DFT results

AM05 run on Ge2Mg3O8Zn (R-3m) finished: ΔHf = -2.10 eV/atom
PBE+D3(BJ) run on AlPS4 (P-42c), +2.4% (001) biaxial strain finished: static εr = 6.5